Computed values

optB88-vdW//rev-vdW-DF2 run on reaction (CH3)2NNH2* → N(CH3)2* + NH2* on Ir(111) precovered with 2.5 Me-amd per nm², 1.61 nm² cell, Me-amd: N,N'-dimethylacetamidinate (remark: the same calculation in rev-vdW-DF2 missed its lab check on clean surfaces' barriers) finished: energy barrier for the surface reaction from the adsorbed initial state = 0.23 eV
rev-vdW-DF2 run on *N2H4 → *NH2NH + *H on C2H5*-precovered Ru(10-15), 5.9 C2H5* nm⁻², cell cross-section 1.35 nm^2 (remark: this method missed its lab check on clean surfaces' barriers; the layer has a lower arrangement that the search missed; the barrier may be too high, as the path starts above the reactants' lowest state; the search may have missed a lower arrangement of the layer) finished: energy barrier for the surface reaction from the adsorbed initial state = 0.79 eV, difference in gas-referenced transition-state energy between the covered and clean surfaces (covered − clean) = 1.16 eV